First-principles data

HSE06+BSE run on CH4N2Se (P-421m), +3% biaxial strain parallel to (001) finished: electron–hole binding energy of the lowest direct excitonic state = 2.393 eV, spectral position of the lowest-energy bright exciton = 3.307 eV
HSE06+BSE run on CrFCl2 (Immm) finished: electron–hole binding energy of the lowest direct excitonic state = 2.789 eV
HSE06+BSE run on C4H8N2S2 (C2/c), at 6 GPa finished: electron–hole binding energy of the lowest direct excitonic state = 1.047 eV, spectral position of the lowest-energy bright exciton = 4.275 eV, n at 589 nm including e–h interaction = 2.120
HSE06+BSE run on C3H12GaN (R3m), at 6 gigapascals finished: electron–hole binding energy of the lowest direct excitonic state = 1.336 eV, spectral position of the lowest-energy bright exciton = 5.583 eV, n at 589 nm including e–h interaction = 1.840
G0W0+BSE run on AlSBr (P21/m) finished: electron–hole binding energy of the lowest direct excitonic state = 0.792 eV, n at 589 nm including e–h interaction = 1.871
HSE06+BSE run on HfTiGe2O8 (Imm2) finished: electron–hole binding energy of the lowest direct excitonic state = 0.533 eV, n at 589 nm including e–h interaction = 2.197
HSE06+BSE run on CH3GeNO (Pnma), at 6 gigapascals finished: electron–hole binding energy of the lowest direct excitonic state = 1.599 eV, spectral position of the lowest-energy bright exciton = 5.340 eV, n at 589 nm including e–h interaction = 1.902
HSE06+BSE run on CH7B3O (P-1) finished: electron–hole binding energy of the lowest direct excitonic state = 1.955 eV, spectral position of the lowest-energy bright exciton = 3.771 eV, n at 589 nm including e–h interaction = 1.793
HSE06+BSE run on post-aragonite calcium carbonate (Pmmn), at 4 gigapascals finished: electron–hole binding energy of the lowest direct excitonic state = 1.760 eV, spectral position of the lowest-energy bright exciton = 5.787 eV, n at 589 nm including e–h interaction = 1.854 [observed: CaCO3 (calcite) at ambient pressure: refractive index = 1.658 (at 589 nm, one index of a birefringent crystal)]
G0W0+BSE run on Sr3Sn2GeF18 (R32) finished: electron–hole binding energy of the lowest direct excitonic state = 2.656 eV, spectral position of the lowest-energy bright exciton = 7.938 eV, strong-absorption onset (α = 10 μm⁻¹) = 8.034 eV, R(589 nm) = 2.775 %, 589 nm refractive index = 1.400, 193 nm refractive index = 1.494
G0W0+BSE run on Ge3PO4F3 (P1) finished: electron–hole binding energy of the lowest direct excitonic state = 1.296 eV, spectral position of the lowest-energy bright exciton = 5.907 eV, n at 589 nm including e–h interaction = 1.779
HSE06+BSE run on In2ZrCl6 (R-3) finished: electron–hole binding energy of the lowest direct excitonic state = 0.686 eV, spectral position of the lowest-energy bright exciton = 2.995 eV, n at 589 nm including e–h interaction = 2.329
HSE06+BSE run on BaCa2MgSnSiO8 (P3) finished: electron–hole binding energy of the lowest direct excitonic state = 0.851 eV, spectral position of the lowest-energy bright exciton = 4.176 eV, n at 589 nm including e–h interaction = 1.951
G0W0+BSE run on C6H10O6 (C2), at 6 gigapascals finished: electron–hole binding energy of the lowest direct excitonic state = 2.000 eV, n at 589 nm including e–h interaction = 1.615
HSE06+BSE run on LiNbO3-type magnesium titanate (R3c), +1% biaxial strain parallel to (0001) finished: electron–hole binding energy of the lowest direct excitonic state = 0.890 eV, spectral position of the lowest-energy bright exciton = 4.506 eV, n at 589 nm including e–h interaction = 2.275 [observed: unstrained MgTiO3 (geikielite (hexagonal), R-3): refractive index = 2.19 (mean index)]
HSE06+BSE run on Na2ScBiSe2S2 (P2/m), +1.5% biaxial strain parallel to (001) finished: electron–hole binding energy of the lowest direct excitonic state = 0.343 eV
HSE06+BSE run on InB4N5 (Imm2) finished: electron–hole binding energy of the lowest direct excitonic state = 0.376 eV, spectral position of the lowest-energy bright exciton = 3.064 eV, R(589 nm) = 15.77 %, 589 nm refractive index = 2.317
HSE06+BSE run on KLiCrO4 (I-4) finished: electron–hole binding energy of the lowest direct excitonic state = 3.643 eV, spectral position of the lowest-energy bright exciton = 1.466 eV
G0W0+BSE run on RbBrCl2 (R-3m), +1% biaxial strain parallel to (0001) finished: electron–hole binding energy of the lowest direct excitonic state = 2.723 eV, spectral position of the lowest-energy bright exciton = 4.384 eV
HSE06+BSE run on LaMnSbO6 (P312) (remark: doubtful) finished: electron–hole binding energy of the lowest direct excitonic state = 1.769 eV
HSE06+BSE run on In3VO7 (R3m), -1% biaxial strain in the (0001) plane finished: electron–hole binding energy of the lowest direct excitonic state = 1.398 eV, spectral position of the lowest-energy bright exciton = 3.463 eV, n at 589 nm including e–h interaction = 2.045
HSE06+BSE run on H4CdO2F2 (C2/m), in the unit cell of H4NiO2F2 finished: electron–hole binding energy of the lowest direct excitonic state = 0.976 eV, spectral position of the lowest-energy bright exciton = 5.057 eV, n at 589 nm including e–h interaction = 1.617
HSE06+BSE run on LiAcFeH6 (P3m1), uniaxially strained by -1% along [0001] finished: electron–hole binding energy of the lowest direct excitonic state = 0.653 eV
G0W0+BSE run on NaLiWO4 (I-4) finished: electron–hole binding energy of the lowest direct excitonic state = 3.271 eV, spectral position of the lowest-energy bright exciton = 5.220 eV, n at 589 nm including e–h interaction = 1.642